First-principles data

Crystal & Symmetry & Case & Functional & Work function φ [eV] & measured \\
\hline
Fe5Ga2Si & I4/mmm & (101) surface, ending in half a plane of Fe over half a plane of Si, half a plane of Fe and Ga & r²SCAN & 4.40 & - \\
tetragonal LuB2C2(100) surface & P4/mbm & a half-occupied layer of Lu termination above B & r²SCAN & 2.54 & - \\
NdGeSi & Imma & (001) surface, ending in Ge over Nd & r²SCAN & 4.46 & - \\
ScNiP & Pnma & (001) surface, ending in Ni over P & r²SCAN & 4.02 & - \\
trigonal TaNbC(10-10) surface & P3m1 & Ta termination above C & r²SCAN & 3.70 & - \\
hexagonal ScRhAs(10-10) surface & P-62m & a half-occupied layer of Rh termination above ScRhAs & r²SCAN & 4.14 & - \\
C15 HfW2 & Fd-3m & (110) surface, ending in W over HfW & r²SCAN & 3.64 & - \\
NiAs-type TiSb(10-12) surface & P6_3/mmc & Sb termination above 2 Ti & r²SCAN & 4.12 & - \\
cubic ZrZn(110) surface & Pm-3m & ZrZn termination above ZrZn & r²SCAN & 4.10 & - \\
antiperovskite Mn3CuN(100) surface & - & MnCu termination above Mn2N & r²SCAN & 4.13 & - \\
rhombohedral Bi10Te3(10-113) surface & R-3m & Bi10Te3 termination above Bi10Te3 & r²SCAN+rVV10 & 4.12 & - \\
ZrMnSi2 & Immm & (011) surface, ending in half a plane of Si over Zr & r²SCAN & 3.62 & - \\
cubic Cr2GeS4(110) surface & Fd-3m & S termination above Cr & r²SCAN & 5.10 & - \\
tetragonal TiNb5Ir2(001) surface & P-4m2 & a half-occupied layer of Ti termination above Nb2Ir & r²SCAN & 4.02 & - \\
Tm2Cu2In & P4/mbm & (100) surface, ending in Tm over Cu & r²SCAN & 3.28 & - \\
CuV2S4 & Fd-3m & (311) surface, ending in S (out of 3 S) over V & r²SCAN & 5.60 & - \\
Mn4Co5Ga & P4/mmm & (001) surface, ending in half a plane of Ga over Co & r²SCAN & 4.40 & - \\
La2Au4SnBi & P-3m1 & (0001) surface, ending in Bi over Au & r²SCAN & 5.01 & - \\
MgAgAs-type ErPtSb(100) surface & - & ErSb termination above Pt & r²SCAN & 3.08 & - \\
rhombohedral Sc4RhPt2Zn(01-12) surface & R-3m & a half-occupied layer of Pt termination above 2 Sc & r²SCAN & 3.50 & - \\
Ca5MgIn6 & Immm & (011) surface, ending in Ca over In, Ca and In & r²SCAN & 2.95 & - \\
orthorhombic NbRhPt4(110) surface & Cmmm & Pt termination above Pt and Nb & r²SCAN & 5.20 & - \\
La3PdAg2In3 & P-62m & (10-10) surface, ending in La over Ag & r²SCAN & 2.73 & - \\
monoclinic V5Te4(20-1) surface & C2/m & Te termination above V & r²SCAN & 4.11 & - \\
diamond cubic Si(111) surface & - & Si termination above Si & r²SCAN & 4.70 & work function = 4.85 eV (single crystal, (111) face, 2x1 reconstructed surface) \\
C40 TaGe2(0001) surface & P6_422 & TaGe2 termination above TaGe2 & r²SCAN & 4.43 & - \\
ZrCu4Ag & F-43m & (111) surface, ending in Ag over Cu & r²SCAN & 4.63 & - \\
orthorhombic Ca3MgPd3(001) surface & Cmcm & Ca termination above Pd & r²SCAN & 2.89 & - \\
tetragonal ScPd2In4(001) surface & P4/mmm & a half-occupied layer of Pd termination above 2 In & r²SCAN & 4.16 & - \\
CaNiSi2 & Cmcm & (100) surface, ending in CaNiSi2 over CaNiSi2 & r²SCAN & 3.62 & - \\
orthorhombic Dy2NiSn6(001) surface & Cmmm & NiSn4 termination above Dy2Sn2 & r²SCAN & 4.63 & - \\
orthorhombic SrIrO4(001) surface & Pbcm & a half-occupied layer of IrO termination above O & r²SCAN & 5.93 & - \\